First-principles data

Calculations on the (11-20) Al2GaLa2Ge surface (space group P-6m2) (thickness t = 8.6 Å) with DFT-HSE06 (remark: doubtful: it includes the strain energy of another functional's geometry) yield a surface energy per unit area of 1.3 J/m^2.

Calculations on the (110) RuTi3 surface (space group Fm-3m) (thickness t = 6.6 Å) with BEEF-vdW yield a surface energy per unit area of 2.0 J/m^2.

Calculations on the (010) Sn2Gd surface (space group Cmcm) (thickness t = 8.1 Å) with PBEsol+U+SOC (remark: doubtful: it includes the strain energy of another functional's geometry) yield a surface energy per unit area of 1.1 J/m^2.

Calculations on the (001) Mo2W2Ta3 surface (space group P-1) (thickness t = 11.9 Å) with TM (remark: doubtful: it includes the strain energy of another functional's geometry) yield a surface energy per unit area of 3.8 J/m^2.

Calculations on the (10-10) NiTiSi surface (space group P-62m) (thickness t = 5.2 Å) with DFT-HSE06 (remark: doubtful: it includes the strain energy of another functional's geometry) yield a surface energy per unit area of 2.9 J/m^2.

Calculations on the (110) In2Pt5 surface (space group Cccm) (thickness t = 11.9 Å) with DFT-PBEsol yield a surface energy per unit area of 1.4 J/m^2.

Calculations on the (010) Al3ZnSr2 surface (space group Cm) (thickness t = 7.0 Å) with PET-OMat-S (machine-learned potential) yield a surface energy per unit area of 0.7 J/m^2.

With r2SCAN+SOC, we obtain for the (001) surface of Sc5Rh6Ga (space group Immm) (6.7 Å film) (remark: doubtful: it includes the strain energy of another functional's geometry) a surface energy per unit area of 1.8 J/m^2.

With HSE12, we obtain for the (110) surface of Co2P2O7 (space group C2/m) (10.0 Å film) (remark: doubtful: it includes the strain energy of another functional's geometry) a surface energy per unit area of 0.4 J/m^2.

Calculations on the (11-20) surface of CsLiTlBi (space group R3m) (7.3 Å film) with BEEF-vdW (remark: doubtful: it includes the strain energy of another functional's geometry) yield a surface energy per unit area of 0.3 J/m^2.

Calculations on the (100) ZrPdAs2 surface (space group P4/nmm) (thickness t = 9.7 Å) with DFT-HSE06 (remark: doubtful: it includes the strain energy of another functional's geometry) yield a surface energy per unit area of 1.3 J/m^2.

With WC, we obtain for the (100) surface of PdCuGa (space group I4mm) (4.6 Å film) a surface energy per unit area of 1.7 J/m^2.

Calculations on the (10-10) AlZn2Au4Mg surface (space group R-3m) (thickness t = 3.9 Å) with DFT-r2SCAN yield a surface energy per unit area of 1.0 J/m^2.

Calculations on the (100) ordered Cd0.8Hg0.2O surface (space group C2/m) (thickness t = 9.6 Å) with DFT-PBEsol yield a surface energy per unit area of 1.4 J/m^2.

Calculations on the (11-20) Bi2Sr3 surface (space group P-3m1) (thickness t = 11.2 Å) with DFT-PBEsol yield a surface energy per unit area of 0.5 J/m^2.

Calculations on the (010) InBi3Se6 surface (space group P21/m) (thickness t = 6.2 Å) with DFT-r2SCAN (remark: doubtful: it includes the strain energy of another functional's geometry) yield a surface energy per unit area of 0.3 J/m^2.